DFT results

We ran r2SCAN on ZrVO3(PO4) (space group P-3, trigonal) and found that its formation energy from the elements is -2.87 eV atom⁻¹. We ran r2SCAN on LiCoSe2 (space group P-3m1) and found that its wave-like tunneling fraction of the lattice thermal conductivity at 300 K from the Boltzmann transport equation with r2SCAN is 1 %, its ratio of largest to smallest principal lattice thermal conductivity at 300 K from the phonon Boltzmann equation at the r²SCAN level is 5.95 and its relative weight of four-phonon processes in the scattering of heat-conducting phonons at 300 K (r2SCAN Boltzmann transport) is 10 %. When SrPd2Bi2 (space group P4/nmm, tetragonal) is calculated with r²SCAN+rVV10, the free-carrier plasma frequency along the direction where it is highest is 4.60 eV and the difference between the maximum and minimum plasma frequencies is 2.32 eV. We ran HSE06 on Rb3Cu3Sb2 (space group R-3m, rhombohedral) (non-spin-polarized) and found that its average volume per atom is 32.2 Å^3/atom. We ran HSE06 on calcium perrhenate (space group P-3m1, trigonal) and found that its calculated band gap is 5.92 eV. We ran r²SCAN+rVV10 on CsLiPb2Te3 (space group R3m, rhombohedral) and found that its lowest optical phonon frequency at Γ is 34 cm⁻¹ and its highest Γ-point phonon frequency including LO–TO splitting is 338 cm⁻¹. When Li5Pd6P6 (space group Im-3m, cubic) is calculated with a learned potential, at 300 K with vibrations, on a structure that the potential relaxed and DFT didn't, the finite-temperature volume V at 300 K (MLIP, vibrations included) is 15.07 Å^3/atom. We ran r²SCAN+rVV10 on ZnAl2GeN4 (space group I-4, tetragonal) and found that its average volume per atom is 10.8 Å^3/atom.